TASK run on H interstitial in the interfacial region of amorphous Al₂O₃ on the (2̄01) surface of β-Ga₂O₃, 0.2 Å into the β-Ga2O3 from interface 1, bonded to 1 O at charge +1, bonded to 3 Al at charge -1 (remark: one site in one model; its depth differs with its charge; the same calculation in HSE06 missed its lab check) finished: U_eff (q = 0) = -3.67 eV
r2SCAN run on O interstitial near the amorphous SiO₂/amorphous InGaZnO₄ interface, 1.8 Å into the amorphous SiO2 from interface 1, bonded to 2 Si at charge +2, bonded to 2 Si at charge -2, Fermi level at the VBM of amorphous InGaZnO4, against O2 molecules (remark: one site in one model; includes a wider rearrangement of the stack; the defect moves or rebonds away from this site; not converged with the cell's size; not checked against measurements) finished: formation energy for a defect charge of +1 = 1.62 eV
r2SCAN with HSE06 band edges run on rhombohedral BTO, tungsten at the barium position (WBa), under the most favourable growth conditions for the dopant, Δμ_W = 0 eV and Δμ_Ba = -3.45 eV relative to the elemental phases (remark: not checked against measurements) finished: defect formation energy ΔHD,q (q = +4, EF = EV) = -8.34 eV, defect formation energy ΔHD,q (q = +3, EF = EV) = -5.55 eV, defect formation energy ΔHD,q (q = +2, EF = EV) = -2.49 eV, defect formation energy E^f for a mid-gap Fermi level = -0.42 eV
rev-vdW-DF2 run on clean Al(111), ordered monolayer of the carboxylic acid C7H5F9O2 (R-COOH → RCOO* + ½ H2, R = 1H,1H,2H,2H-perfluorohexyl), 2.9 × 10¹⁴ molecules/cm², 1 per cell (remark: this kind of calculation missed its lab check) finished: adlayer thickness from the outermost atom of the uncoated surface to that of the adsorbates, disregarding hydrogen = 9.0 Å
PBEsol on r2SCAN geometries run on HfN (hafnium mononitride) (Fm3̄m), beryllium diffusion via vacancies, substitutional on the Hf site, paired with V_Hf (remark: not checked against measurements) finished: binding energy of the solute–vacancy pair (positive values mean binding) = 0.27 eV
PBE0-D3(BJ)/SMD//B3LYP-D4 run on Si–H bond-breaking reaction of the model silicon cluster Si(SiH₃)₃-H with HF₂⁻ in water, 1 extra explicit H2O, etchant concentration 1 mol/L, stepwise via adduct (remark: this method missed its lab check; rough, as its top isn't a saddle; with so few waters the barrier may be far off) finished: free energy of activation ΔG_act (25 °C, max. rise from reactants or any prior minimum) = 97.9 kJ mol⁻¹, base-10 logarithm of the per-bond Eyring rate in s⁻¹ at 25 °C and an etchant concentration of 1 mol L⁻¹ = -4.4
PBEsol run on Ho-doped tetragonal (P42/nmc) ZrO₂ with Ho on 12.5% of cation sites and compensating vacancies on 3.12% of O sites, relaxed lattice parameters and positions (zero stress), one Zr₂₈Ho₄O₆₂ SQS, no configurational averaging (remark: the same calculation in r2SCAN+rVV10 missed its lab check; a more distorted form of the stress-free polar phase is lower) finished: relative energy with respect to the ferroelectric Pca2_1 phase = -47.8 meV per formula unit
r2SCAN run on RuO₂ (ruthenium(IV) oxide) (P4₂/mnm), sulfur at an interstitial site (Sᵢ), lowest-energy site, S coordinated by 3 O, host Ru atoms relaxed off their lattice sites (remark: run without spin, though r2SCAN would give the crystal moments; rough, from a coarse k-mesh) finished: relaxation volume ΔV_rel = 17.6 Å³